ordered BaIn₁.₅Al₂.₅ in P4̄m2 by DFT-r2SCAN → mass density 4.82 g/cm^3
Bi1 Ca2 Pd2 in Immm by DFT-r2SCAN → mean Bader charge on calcium atoms 1.39 e, mean Bader charge on palladium atoms -1.02 e, mean Bader charge on bismuth atoms -0.74 e
F12 K6 Sb1 in R3̄ by DFT-HSE06 → largest unsigned sphere-projected magnetic moment among fluorine sites 0.17 Bohr magnetons
Cu1 Mg1 Pd1 Sc1 in F4̄3m by DFT-r2SCAN → unscreened Drude ħω_p 6.34 eV, lowest plasmon energy 12.22 eV, localized surface plasmon resonance quality factor −ε1/ε2 at 633 nm 1.4, solar absorptance αs (opaque) 30 %, daylight transmittance of a 10 nm film 54 %, mean imaginary part of the interband dielectric function from 800 to 2500 nm 22
Mg1 Ru5 Si2 Zr2 in P4/mbm by DFT-r2SCAN → unscreened Drude ħω_p 2.85 eV, minimum unscreened ħω_p over polarizations 2.15 eV, lowest plasmon energy 20.60 eV, solar absorptance αs (opaque) 48 %, daylight transmittance of a 10 nm film 19 %, spectral width of the indefinite-permittivity range 0.00 eV
Bi1 Cs1 Mg4 Sb2 in P4/mmm by r²SCAN+rVV10 → mean Bader basin volume V_Bader of Cs 41.8 Å^3, mean Bader basin volume V_Bader of Mg 8.1 Å^3, mean Bader basin volume V_Bader of Bi 59.7 Å^3, mean Bader basin volume V_Bader of Sb 62.4 Å^3
Cu1 Ge6 Ho2 in Amm2 by DFT-r2SCAN → spectral width of the indefinite-permittivity range 0.00 eV, mean imaginary part of the interband dielectric function from 800 to 2500 nm 52
B2 Cl8 Na1 Tl1 in R3̄ by r²SCAN shifted to the HSE06 gap + spin-orbit coupling → ordinary-ray index of refraction at a wavelength of 589 nm 1.82, refractive index nc at 589 nm 1.81
Mn1 Pd2 Ti1 in I4/mmm by DFT-r2SCAN → Mn–Pd nearest-neighbor distance 2.74 Å, Ti–Pd nearest-neighbor distance 2.74 Å
Ni8 Ru1 S8 in Fm3̄m by DFT-r2SCAN → DOS at EF 0.76 per eV per atom
HfNbAl in Imma by DFT-r2SCAN → PDOS(EF) of hafnium 5d orbitals per eV per atom of Hf 1.37, PDOS(EF) of niobium 4d orbitals per eV per atom of Nb 0.87, PDOS(EF) of aluminum 3p orbitals per eV per atom of Al 0.16
gamma-Ag₉In₄ by DFT-r2SCAN → shear modulus μ 38.1 GPa, elastic modulus 100 GPa, Poisson's coefficient ν 0.31, mass density 9.71 g/cm^3, bulk modulus −V(∂P/∂V) 88.7 GPa, A^U 0.01 [expt.: density = 9.9 g/cm³ (Al4Cu9 type)]
Ac1 H8 K1 N4 in C2/c by DFT-r2SCAN → enthalpy of formation -0.57 eV atom⁻¹
Mg3Zn4Al2 in C2/m by DFT-r2SCAN → mean Bader charge on magnesium atoms 1.57 e, mean Bader charge on zinc atoms -1.18 e, mean Bader charge on aluminum atoms -0.01 e
K1 S3 Tl1 Zr1 in P2₁/m by DFT-HSE06 → theoretical band gap 1.69 eV
Ir6 Si4 Y1 in P6̄m2 by DFT-r2SCAN → mean imaginary part of the interband dielectric function from 800 to 2500 nm 26
ZnV3O(PO4)3 in P21 by r²SCAN+U → distance to the convex hull 68 meV atom⁻¹, mass density 3.58 g/cm^3
Ag1 Al3 Mg1 in P2₁/m by DFT-r2SCAN → CIELAB lightness L* 90, CIELAB a* 0.00, b* value -1, metric chroma C*ab 1
Ge1 S2 Y3 in P3̄m1 by DFT-r2SCAN → principal EFG component Vzz at the Ge site 2.40 ×10²¹ V/m², asymmetry parameter of the electric field gradient at Ge 0.00, magnitude of CQ(Ge) 11.4 MHz, highest Ge NQR frequency 1.89 MHz, principal EFG component Vzz at the S site -1.25 ×10²¹ V/m², asymmetry parameter of the electric field gradient at S 0.00
Au1 F1 O2 Sr2 in R3̄m by r²SCAN + spin-orbit coupling → spin splitting ΔEVB 0.00 meV, VB spin-splitting coefficient α 0.00 eV Å, conduction-band spin splitting 0.00 meV, k-linear conduction-band spin-splitting coefficient 0.00 eV Å
Al1 Ga2 Mg2 in P4/mbm by DFT-r2SCAN → real part of the relative permittivity at 633 nm -10, imaginary permittivity ε″ at 633 nm 31
In3 La1 Zn1 in I4mm by DFT-r2SCAN → unscreened Drude ħω_p 3.48 eV, minimum unscreened ħω_p over polarizations 2.29 eV, lowest plasmon energy 11.78 eV, localized surface plasmon resonance quality factor −ε1/ε2 at 633 nm 0.13, solar absorptance αs (opaque) 36 %, daylight transmittance of a 10 nm film 16 %
YSc2Ag2 in P4/mbm by DFT-r2SCAN → DOS at EF 1.03 per eV per atom
Ag2 Au1 Ge1 in C2/c by DFT-r2SCAN → enthalpy of formation 0.09 eV atom⁻¹
Si1 Sn2 Ta5 in I4/mcm by DFT-r2SCAN → number of 3p electrons per silicon atom in filled states 2.9, occupied Si 3p band center relative to the Fermi level -4.55 eV
As3 La6 Sb2 Te1 in C2/m by r²SCAN+rVV10 → C11 149 GPa, C12 22.3 GPa, C13 26.1 GPa, C22 113 GPa, C23 60.4 GPa, C33 109 GPa
C2H3CuN4S in P21/c by r²SCAN+rVV10 → C44 15.7 GPa, C55 12.9 GPa, C66 11.2 GPa, C15 -1.4 GPa, C25 -2.7 GPa, C35 -9.9 GPa
As1 F6 K1 Pb1 in P3 by r²SCAN + spin-orbit coupling → r2SCAN+SOC band gap 4.62 eV
As2 Mn1 O8 Sr1 in C2/m by r²SCAN+U → largest sphere-integrated spin magnetisation 2.57 Bohr magnetons
C₂₂H₂₂Cl₂CuN₂O₈S₂ in P1̄ by r²SCAN+rVV10 → fully spin-polarised energy range at the top of the valence band 0.24 eV, opposite-spin conduction band edge above the CBM 1.06 eV
K2 O4 Os1 Rb1 in I4̄m2 by DFT-r2SCAN → cell volume per atom 18.6 Å^3/atom
As2 La3 Te1 in Immm by r²SCAN+rVV10 → mean Bader basin volume V_Bader of La 23.5 Å^3, mean Bader basin volume V_Bader of As 36.5 Å^3, mean Bader basin volume V_Bader of Te 41.0 Å^3